Simulation summary

At the r²SCAN+rVV10 level, the reaction O-H* + Mo(NMe2)4 → O-Mo(NMe2)3* + HNMe2 (Mo(NMe2)4 = tetrakis(dimethylamido)molybdenum) at a full inhibitor layer of bis(dimethylamino)dimethylsilane (bound by SiMe2(NMe2)2 + H* → SiC4H12N* + C2H7N; 1.8 per nm²) on a-Al2O3 (7.2 OH/nm²) (supercell area of 1.11 nm²) (remark: not checked against measurements; from a constrained structure, not a true saddle; one patch of a glass that a learned potential made; the slab has a lower form) shows a transition-state energy (relative to the separated reactants) of 0.29 eV, an activation barrier (from the adsorbed state) of 0.91 eV and a shift of the transition-state energy by the inhibitor (inhibited less uninhibited surface, each at its best site) of 1.44 eV.
According to HSE06-D3(BJ)//r²SCAN+rVV10, the reaction HfCl4 → HfCl3* + Cl* at a full inhibitor layer of butylphosphonic acid (bound by BuPO3H2 + OH* → PC4H10O3* + H2O; 5.6 per nm²) on Cu2O(100) with 5.6 bridging OH per nm² (a model of copper's native oxide) (1.43 nm² cell) (remark: not checked against measurements; a surface atom is drawn up, over an unknown barrier; from a constrained structure, not a true saddle) has a transition-state energy (relative to the separated reactants) of 5.55 eV, an activation barrier (from the adsorbed state) of 5.92 eV and a shift of the transition-state energy by the inhibitor (inhibited less uninhibited surface, each at its best site) of 6.83 eV.
At the r²SCAN+rVV10 level, the reaction O-H* + HfCp(NMe2)3 → O-Hf(C5H5)(NMe2)2* + HNMe2 (HfCp(NMe2)3 = (cyclopentadienyl)tris(dimethylamido)hafnium) at a full inhibitor layer of hexanethiol (bound by HexSH + OH* → C6H13S* + H2O; 4.2 per nm²), less one molecule per cell, on a-HfO2 (6.7 OH/nm²) (supercell area of 1.19 nm²) (remark: not checked against measurements; a surface atom is drawn up, over an unknown barrier; an unconfirmed saddle; one patch of a glass that a learned potential made) shows a transition-state energy (relative to the separated reactants) of 1.04 eV, an activation barrier (from the adsorbed state) of 1.94 eV and a shift of the transition-state energy by the inhibitor (inhibited less uninhibited surface, each at its best site) of 2.77 eV.
According to r²SCAN+rVV10, the reaction [C2H3O2]* + RuCp2 → C5H5* + [C2H3O2]Ru(C5H5) (RuCp2 = bis(cyclopentadienyl)ruthenium) at a full inhibitor layer of acetic acid (bound by AcOH + NH2* → C2H3O2* + NH3; 4.3 per nm²), less one molecule per cell, on amorphous Si3N4 film surface with NH2 and NH site densities of 4.3 and 4.3 nm⁻², respectively (supercell area of 1.16 nm²) (remark: not checked against measurements; from a constrained structure, not a true saddle; its edge-sharing tetrahedra may be unusually reactive; one patch of a glass that a learned potential made; the slab has a lower form) has a transition-state energy (relative to the separated reactants) of 4.04 eV and an activation barrier (from the adsorbed state) of 4.89 eV.
According to r²SCAN+rVV10, the reaction O-H* + Ru(dmbd)(CO)3 → O-Ru(CO)3(dmbd·H)* (Ru(dmbd)(CO)3 = tricarbonyl(2,3-dimethylbutadiene)ruthenium) at a full inhibitor layer of (dimethylamino)trimethylsilane (bound by SiMe3(NMe2) + H* → SiC3H9* + C2H7N; 0.7 per nm²) on methyl-functionalized amorphous SiO2 (model of SiOCH) with 2.8 Si-CH3/nm² and 1.4 OH/nm² (supercell area of 1.45 nm²) (remark: not checked against measurements; an unconfirmed saddle; one patch of a glass that a learned potential made; the slab may have a lower form) has a transition-state energy (relative to the separated reactants) of 1.30 eV, an activation barrier (from the adsorbed state) of 1.91 eV and a shift of the transition-state energy by the inhibitor (inhibited less uninhibited surface, each at its best site) of 0.77 eV.
At the rev-vdW-DF2//r²SCAN+rVV10 level, the reaction [C4H9S]* + HfCp2Cl2 → Cl* + [C4H9S]Hf(C5H5)2Cl (HfCp2Cl2 = dichlorobis(cyclopentadienyl)hafnium) at a full inhibitor layer of butanethiol (bound by BuSH → C4H9S* + ½ H2; 5.7 per nm²) on clean (0001) facet of Ru (supercell area of 1.57 nm²) (remark: not checked against measurements; from a constrained structure, not a true saddle) shows a transition-state energy (relative to the separated reactants) of 7.44 eV and an activation barrier (from the adsorbed state) of 7.94 eV.
At the r²SCAN+rVV10 level, the reaction HfCl4 → HfCl4* (between the inhibitors) at a full inhibitor layer of butyl(dimethylamino)dimethylsilane (bound by SiMe2(nBu)(NMe2) → SiC8H20N* + ½ H2; 2.0 per nm²), less one molecule per cell, on clean (110) facet of W (supercell area of 1.48 nm²) (remark: not checked against measurements; the top may be a constrained point on the way into the layer) shows a transition-state energy (relative to the separated reactants) of -0.55 eV and an activation barrier (from the adsorbed state) of 0.04 eV.
According to rev-vdW-DF2//r²SCAN+rVV10, the reaction Ru(EtCp)(NC4H4) → C11H12NRu* + H* (by C-H scission; Ru(EtCp)(NC4H4) = (ethylcyclopentadienyl)(pyrrolyl)ruthenium) on bare Cu(111) (0.88 nm² cell) (remark: r2SCAN+rVV10 missed its lab check on barriers; crowded by its periodic images) has a transition-state energy (relative to the separated reactants) of 0.52 eV.
At the rev-vdW-DF2//r²SCAN+rVV10 level, the reaction MoOCl4 → MoOCl3* + Cl* on monoclinic ZrO2(-111), hydroxylated (4.5 bridging OH per nm²) (supercell area of 1.33 nm²) (remark: r2SCAN+rVV10 missed its lab check on barriers) shows a transition-state energy (relative to the separated reactants) of -1.25 eV.
At the PBE0-D3(BJ) on r²SCAN+rVV10 geometries level, the reaction Si-F + H2 → Si-H + HF of one molecule with one Si-F bond in amorphous silicon oxyfluoride (SiOF) whose F atomic fraction is 7% (represented by Si36F8O68) (lowest-lying among such bonds considered) (remark: barely checked against measurements; the glass is a bond-switching model; probably about 0.2 eV too low, to judge by coupled cluster on molecules) shows a transition-state energy (relative to the free gas and the empty glass) of 2.48 eV.
According to PBE0-D3(BJ) on r²SCAN+rVV10 geometries, the reaction Si-O + HF → Si-F + H-O of one molecule with one Si-O bond in borophosphosilicate glass with three B and two P to 14 Si (modelled as Si28B6P4O75) (lowest found in a search over such bonds) (remark: barely checked against measurements; the glass is a bond-switching model; probably about 0.2 eV too low, to judge by coupled cluster on molecules) has a transition-state energy (relative to the free gas and the empty glass) of 0.65 eV.
At the rev-vdW-DF2//r²SCAN+rVV10 level, the reaction [C2H3O2]* + MoO2Br2 → Br* + [C2H3O2]MoO2Br* at a full inhibitor layer of acetic acid (bound by AcOH → C2H3O2* + ½ H2; 5.6 per nm²) on clean TiN(100) (supercell area of 1.78 nm²) (remark: not checked against measurements; from a constrained structure, not a true saddle; the constraint may raise the top) shows a transition-state energy (relative to the separated reactants) of 0.80 eV.
At the PBE0-D3(BJ) on r²SCAN+rVV10 geometries level, the reaction Ti-O + H2O → Ti-OH + H-O of one molecule with one Ti-O bond in glassy SrTiO3 (attack on Ti in one TiO5 unit, breaking a representative 1.83 Å bond to O with 2 Ti and 2 Sr neighbors at 90°, 94° and 129° to that bond) (remark: barely checked against measurements; a learned potential made the glass; other bonds change too; probably about 0.2 eV too low, to judge by coupled cluster on molecules; the search is unsure in glasses with a metal; the attacked bond doesn't fully break) shows a transition-state energy (relative to the free gas and the empty glass) of 0.84 eV.
According to rev-vdW-DF2//r²SCAN+rVV10, the reaction Hf(NMe2)4 → Hf(NMe2)3* + NMe2* (Hf(NMe2)4 = tetrakis(dimethylamido)hafnium) at a full inhibitor layer of pyridine (bound by pyridine → C5H4N* + H*; 3.8 per nm²) on bare C54-TiSi2(001) (1.57 nm² cell) (remark: not checked against measurements; an unconfirmed saddle; the inhibitors move aside, over an unknown barrier; the slab has a lower form) has a transition-state energy (relative to the separated reactants) of 2.13 eV, an activation barrier (from the adsorbed state) of 2.73 eV and a shift of the transition-state energy by the inhibitor (inhibited less uninhibited surface, each at its best site) of 4.74 eV.
At the r²SCAN+rVV10 level, the reaction [C6H5N]H* + Hf(NMe2)4 → [C6H5N]Hf(NMe2)3* + HNMe2 (Hf(NMe2)4 = tetrakis(dimethylamido)hafnium) at a full inhibitor layer of aniline (bound by aniline + OH* → C6H6N* + H2O; 3.9 per nm²), less one molecule per cell, on a-Ta2O5 (4.7 OH/nm²) (supercell area of 1.27 nm²) (remark: not checked against measurements; from a constrained structure, not a true saddle; one patch of a glass that a learned potential made; the slab has a lower form; the true top may be higher) shows a transition-state energy (relative to the separated reactants) of -0.20 eV and an activation barrier (from the adsorbed state) of 0.59 eV.
According to rev-vdW-DF2//r²SCAN+rVV10, the reaction Ru(tmm)(CO)3 → Ru(tmm)(CO)2* + CO (Ru(tmm)(CO)3 = tricarbonyl(trimethylenemethane)ruthenium) at a full inhibitor layer of (dimethylamino)trimethylsilane (bound by SiMe3(NMe2) + H* → SiC3H9* + C2H7N; 2.5 per nm²), less one molecule per cell, on disordered RuO2 on Ru(0001) with an OH density of 3.8 nm⁻² (ruthenium native-oxide model) (supercell area of 1.57 nm²) (remark: not checked against measurements; from a constrained structure, not a true saddle; its electronic state is in doubt; one patch of a glass that a learned potential made; the true top may be higher) has a transition-state energy (relative to the separated reactants) of 0.89 eV, an activation barrier (from the adsorbed state) of 1.07 eV and a shift of the transition-state energy by the inhibitor (inhibited less uninhibited surface, each at its best site) of 0.30 eV.